Calculated properties

* cobalt metal, (001) slab, approximately 9 Å thick, with Ru on the outermost Co sites: GGA-PBEsol DOS near E$_{F}$ (about ±0.2 eV) 1.412 states/eV per atom, spin polarization near the Fermi level -33.20 %, max. atomic spin moment m$_{s}$ 1.633 μB
* PtNi$_{2}$, (001) slab, ~12 Å thick ({110} of the parent cubic lattice): GGA-PBEsol DOS near E$_{F}$ (about ±0.2 eV) 1.652 states/eV per atom, spin polarization near the Fermi level -67.19 %, max. atomic spin moment m$_{s}$ 0.819 μB
* IrCoNiSi$_{6}$(100) slab (I4mm), film 7.7 angstroms in thickness: GGA-PBEsol DOS near E$_{F}$ (about ±0.2 eV) 0.314 states/eV per atom
* CsFe$_{2}$As$_{2}$(101) slab (I4/mmm), film 3.6 angstroms in thickness: GGA-PBE DOS near E$_{F}$ (about ±0.2 eV) 0.679 states/eV per atom, spin polarization near the Fermi level -69.29 %, max. atomic spin moment m$_{s}$ 2.128 μB
* 4Hb-tantalum(IV) selenide (P6$_{3}$/mmc), two-dimensional crystal, 1L: optB86b-vdW DOS near E$_{F}$ (about ±0.2 eV) 0.618 states/eV per atom
* RuOCl$_{2}$ (Immm), two-dimensional crystal, 2-layer slab: PBE+D3(BJ) DOS near E$_{F}$ (about ±0.2 eV) 0.252 states/eV per atom
* ScTaAl$_{2}$(100) slab (Pmn2$_{1}$), film 7.6 angstroms in thickness: GGA-PBE DOS near E$_{F}$ (about ±0.2 eV) 0.833 states/eV per atom
* FePdSi4 (R-3m), (11-20) surface, 3.8 Å film: GGA-PBEsol DOS near E$_{F}$ (about ±0.2 eV) 0.521 states/eV per atom, spin polarization near the Fermi level -24.37 %, max. atomic spin moment m$_{s}$ 0.817 μB
* simple cubic germanium(001) slab (Pm-3m), film 8.1 angstroms in thickness: r²SCAN DOS near E$_{F}$ (about ±0.2 eV) 0.571 states/eV per atom
* PdTeSe(11-20) slab (P3m1), film 5.9 angstroms in thickness: GGA-PBEsol DOS near E$_{F}$ (about ±0.2 eV) 0.300 states/eV per atom
* Ti$_{2}$Te$_{2}$P (R-3m), two-dimensional crystal, 1L: r²SCAN+D3(BJ) DOS near E$_{F}$ (about ±0.2 eV) 0.401 states/eV per atom
* VSn$_{2}$SSe$_{5}$ (Cm): r²SCAN+rVV10 DOS near E$_{F}$ (about ±0.2 eV) 0.278 states/eV per atom
* AgInSn(010) slab (Cm), film 10.6 angstroms in thickness: PBE+D3(BJ) (remark: doubtful) DOS near E$_{F}$ (about ±0.2 eV) 0.382 states/eV per atom
* B31 manganese monophosphide(001) slab, film 11.7 angstroms in thickness: GGA-PBEsol DOS near E$_{F}$ (about ±0.2 eV) 0.588 states/eV per atom, spin polarization near the Fermi level -34.33 %, max. atomic spin moment m$_{s}$ 2.273 μB
* niobium(IV) selenide (P6$_{3}$/mmc): PBE+D3(BJ) DOS near E$_{F}$ (about ±0.2 eV) 0.916 states/eV per atom
* InCu3O2 (R-3m): GGA-PBEsol DOS near E$_{F}$ (about ±0.2 eV) 0.076 states/eV per atom
* epsilon-dititanium nitride(100) slab (P4$_{2}$/mnm), film 9.9 angstroms in thickness: r²SCAN DOS near E$_{F}$ (about ±0.2 eV) 0.903 states/eV per atom
* TlGaSeTe (P6$_{3}$mc): PBE+D3+SOC (remark: doubtful) DOS near E$_{F}$ (about ±0.2 eV) 0.123 states/eV per atom
* cuprostibite (dicopper antimonide), (100) surface plane, film 7.9 angstroms in thickness: vdW-DF2 DOS near E$_{F}$ (about ±0.2 eV) 0.365 states/eV per atom
* TiVO4 (Cmmm), (100) surface, 13.0 Å film: GGA-PBE DOS near E$_{F}$ (about ±0.2 eV) 0.270 states/eV per atom, spin polarization near the Fermi level 99.43 %, max. atomic spin moment m$_{s}$ 0.960 μB
* Ti$_{2}$Mo$_{2}$CN(100) slab (Imm2), film 8.4 angstroms in thickness: r²SCAN DOS near E$_{F}$ (about ±0.2 eV) 0.670 states/eV per atom
* HfZrTiN$_{3}$(11-20) slab (P3m1), film 7.8 angstroms in thickness: optB88-vdW DOS near E$_{F}$ (about ±0.2 eV) 0.526 states/eV per atom
* titanium monosilicide, (100) slab, approximately 10 Å thick, with C on the outermost Si sites: GGA-PBEsol DOS near E$_{F}$ (about ±0.2 eV) 0.523 states/eV per atom
* BaPtZnGa (R3m), (11-20) surface, 6.6 Å film: GGA-PBEsol DOS near E$_{F}$ (about ±0.2 eV) 0.510 states/eV per atom